We ran SCAN on V2WGe6 [C222] and found that its electronic DOS in a window of about ±0.4 eV centered on the Fermi energy is 0.451 states/eV per atom.

We ran SCAN+rVV10 on the point defect As(Ge) in ordered Ge₀.₁₂₅Si₀.₈₇₅ [R-3m, no. 166] (biaxial ε_∥ = +0.8% in (0001) ({111} in cubic indices), 1/4 substitution) and found that its electronic DOS in a window of about ±0.4 eV centered on the Fermi energy is 0.425 states/eV per atom.

We ran r2SCAN on Ca₂AuCu [P4/mmm, no. 123] and found that its electronic DOS in a window of about ±0.4 eV centered on the Fermi energy is 0.619 states/eV per atom.

When Cl substituting for C (site 1 of 2) in Ta4AlC3 [P63/mmc] (16.7% Cl) is calculated with r2SCAN+D3(BJ)-ATM, the electronic DOS in a window of about ±0.4 eV centered on the Fermi energy is 0.352 states/eV per atom.

When the neutral point defect Cᵢ in Ta₃MoC₂ [P3m1, no. 156] (24-atom supercell) is calculated with r2SCAN, the electronic DOS in a window of about ±0.4 eV centered on the Fermi energy is 0.341 states/eV per atom.

When the point defect Cd(Ga) in Ir₂ZnGa [Fm-3m, no. 225] (substituted fraction x = 1/8) is calculated with mBEEF, the electronic DOS in a window of about ±0.4 eV centered on the Fermi energy is 0.362 states/eV per atom.

When the point defect Bi(Ta) in Ta₂Pt₃S₂Se₈ [P-1, no. 2] (substituted fraction x = 1/4) is calculated with rVV10, the electronic DOS in a window of about ±0.4 eV centered on the Fermi energy is 0.299 states/eV per atom.

When Hf₂Zr₂WC₅ [R3m, no. 160] is calculated with r2SCAN-L, the electronic DOS in a window of about ±0.4 eV centered on the Fermi energy is 0.214 states/eV per atom.

When C substituting for B in Co21Ga2B6 [Fm-3m] (1 in 6) is calculated with HISS (remark: doubtful: the cells may be in different spin or electronic states, so their differences needn't come from the stated change), the electronic DOS in a window of about ±0.4 eV centered on the Fermi energy is 0.158 states/eV per atom, the near-E_F spin polarization is 5.88 %, the total spin magnetic moment of the cell is 34.94 μ_B and the largest atomic spin magnetic moment is 2.068 μ_B.

We ran MS-PBEl on CoPtNiSi₆ [P3m1, no. 156] and found that its electronic DOS in a window of about ±0.4 eV centered on the Fermi energy is 0.179 states/eV per atom.

When LaCoNiAs₂ [Cmme, no. 67] is calculated with r2SCAN+SOC, the electronic DOS in a window of about ±0.4 eV centered on the Fermi energy is 0.571 states/eV per atom.

When the point defect Hg(Zn) (next to 4 Ta and 8 Zn) in TaCuZn₂ [P4mm, no. 99] (substituted fraction x = 1/16) is calculated with r2SCAN+SOC, the electronic DOS in a window of about ±0.4 eV centered on the Fermi energy is 0.387 states/eV per atom.

When the neutral point defect V(S) (site 6 of 8) in W₂TiMoS₈ [P3m1, no. 156] (48-atom supercell) is calculated with GFN1-xTB (tight binding), the electronic DOS in a window of about ±0.4 eV centered on the Fermi energy is 0.276 states/eV per atom.

When the neutral point defect Se(Pd) in Ba₄PdSeI₂ [P2/m, no. 10] (32-atom supercell) is calculated with PBEsol, the electronic DOS in a window of about ±0.4 eV centered on the Fermi energy is 0.661 states/eV per atom.

When the point defect Cu(Zn) in Sc₄Co₃Zn [P4/mmm, no. 123] (substituted fraction x = 1/4) is calculated with r2SCAN, the electronic DOS in a window of about ±0.4 eV centered on the Fermi energy is 0.500 states/eV per atom, the near-E_F spin polarization is 13.79 % and the largest atomic spin magnetic moment is 1.198 μ_B.

We ran r2SCAN+rVV10 on the neutral point defect Bᵢ in Sc₂TiNi₉ [P4/mmm, no. 123] (48-atom supercell) and found that its electronic DOS in a window of about ±0.4 eV centered on the Fermi energy is 0.711 states/eV per atom.